Computed values

We ran r2SCAN+U on FeAlW$_{2}$O$_{8}$ (P-1) and found that its 2p orbital population per O atom (occupied states) is 5.0 and its occupied O 2p band center relative to the valence band maximum is -4.56 eV.

When Bi$_{6}$SnTe$_{10}$ (R-3m) is calculated with r2SCAN+rVV10, the energy spacing of the two uppermost valence bands is 0.04 eV.

When iron(III) phosphite (P6$_{3}$/m) is calculated with r2SCAN+U, the n-type DOS effective mass is 26 mₑ, the effective density of states at the conduction band edge at room temperature is 3.4e+21 cm^-3, the E(next same-spin CB) − E(lowest CB) is 0.00 eV, the m$_{h}$* is 13 mₑ, the effective hole mass for density of states calculations is 16 mₑ and the valence band effective density of states N$_{v}$ at room temperature is 1.7e+21 cm^-3.

When CuZnMnSnSe$_{4}$ (I-4) is calculated with r2SCAN+rVV10, the pressure derivative of the band gap is 30.0 meV/GPa, the calculated volumetric deformation potential of the energy gap is -1.59 eV, the calculated a$_{V}$ (lowest direct gap) is -1.19 eV, the log-log slope of magnetic moment versus volume is 0.15 and the inverse volume compressibility is 53.0 GPa.

When PdV$_{2}$O$_{6}$ (C2/c) is calculated with r2SCAN + spin-orbit coupling, the valence-band spin splitting Δ$_{v}$ is 0.00 meV, the valence-band spin-splitting coefficient α is 0.00 eV Å, the spin splitting of the conduction band is 0.00 meV and the spin-splitting coefficient α for conduction electrons is 0.00 eV Å.

We ran DFT-HSE06 on C$_{28}$H$_{28}$Cl$_{6}$Fe$_{2}$N$_{4}$O$_{2}$S$_{2}$ (P-1) and found that its calculated direct gap E$_{g}$^dir is 3.78 eV and its bandgap calculated with spin–orbit coupling (SOC) is 3.76 eV.

We ran DFT-r2SCAN on NiPt$_{4}$Ga (Cmmm) and found that its log-log slope of magnetic moment versus volume is 0.82 and its inverse volume compressibility is 238 GPa.

We ran DFT-r2SCAN on Ac2CoSi3 (Fmmm) and found that its 3p orbital population per Si atom (occupied states) is 2.9 and its E$_{F}$-referenced center of mass of the occupied Si 3p partial DOS is -2.99 eV.